Simulation summary

We ran r2SCAN+rVV10 on P63/mmc Os(0001) on P21/c As2S3(010) and found that its shortest distance across the interface is 2.26 angstrom and its interface dipole potential step ΔV is 0.430 eV.
When Sb2Se3(100) with an AlB2-type YSi2(10-10) overlayer is calculated with r2SCAN+rVV10, the shortest distance across the interface is 2.91 angstrom and the interface dipole potential step ΔV is 0.228 eV.
When RbTbSe2(0001) with a Mg(0001) overlayer is calculated with r2SCAN+rVV10 (remark: this method failed a lab check: work of separation), the work of interfacial separation is 0.203 J/m2.
We ran r2SCAN+rVV10 on CaTiO3(010) with a Cu(100) overlayer (remark: this method failed a lab check: work of separation) and found that its work of interfacial separation is 1.13 J/m2.
We ran r2SCAN+rVV10 with HSE06 band edges on the GaSb(100)/SnO(001) heterojunction and found that its valence band lineup (GaSb measured from SnO) is 0.528 eV and its conduction band lineup (GaSb measured from SnO) is 0.900 eV.
We ran r2SCAN+rVV10 on Pmmn Cu3Sn(100) on P42/mnm MgF2(101) (remark: this method failed a lab check: work of separation) and found that its work of interfacial separation is 0.440 J/m2.
When InS(010) with a TiW(111) [bcc (111)] overlayer is calculated with r2SCAN+rVV10, the shortest distance across the interface is 2.33 angstrom and the interface dipole potential step ΔV is -2.23 eV.
When the In(101)/WSSe monolayer (S side down) contact is calculated with r2SCAN+rVV10, the unrelaxed interfacial cleavage energy is 0.424 J/m2, the interlayer distance is 3.16 angstrom, the work function Φ of the contact is 3.89 eV and the ΔE_vac on adding the sheet is -0.354 eV.
When I4/mcm V5Si3(110) on P63mc PbI2(0001) [4H polytype] is calculated with r2SCAN+rVV10, the shortest distance across the interface is 2.73 angstrom and the interface dipole potential step ΔV is -0.0359 eV.
We ran r2SCAN+rVV10 on the Ti(0001)/NaCl(001) (rock salt structure) interface and found that its interfacial distance is 1.97 angstrom.
When Ir3Ag/Al2O3 is calculated with r2SCAN with HSE06 band edges (remark: a learned potential made the glass; doubtful), the Schottky barrier to the valence band is 3.89 eV.
When tetragonal HfO2(100) with a Ti3AlN(110) overlayer, fit 2 is calculated with r2SCAN+rVV10 (remark: this method failed a lab check: work of separation), the work of interfacial separation is 2.75 J/m2.
We ran r2SCAN+rVV10 with HSE06 band edges on the Ba3GeO(010)/Ba2ZnSb2(011) heterojunction and found that its valence band lineup (Ba3GeO measured from Ba2ZnSb2) is 0.219 eV and its conduction band lineup (Ba3GeO measured from Ba2ZnSb2) is 0.184 eV.
When the interface of InxGa1−xAs (x = 0.3125) with AlAs1−xSbx (x = 0.25) grown on GaAs(001) is calculated with HSE06+SOC, the conduction band lineup (AlAs0.75Sb0.25 measured from In0.3125Ga0.6875As) is 0.337 eV, the valence band lineup (In0.3125Ga0.6875As measured from AlAs0.75Sb0.25) is 0.191 eV, the calculated energy gap of In0.3125Ga0.6875As is 0.878 eV and the calculated energy gap of AlAs0.75Sb0.25 is 1.41 eV.
We ran r2SCAN+rVV10 with HSE06 band edges on the SnTe(100)/Ga3PO7(11-20) heterojunction and found that its valence band lineup (SnTe measured from Ga3PO7) is 4.46 eV and its conduction band lineup (SnTe measured from Ga3PO7) is -0.748 eV.
We ran r2SCAN+rVV10 on ZnPtF6(12-32) with an Au(110) overlayer and found that its shortest distance across the interface is 2.39 angstrom and its interface dipole potential step ΔV is -1.68 eV.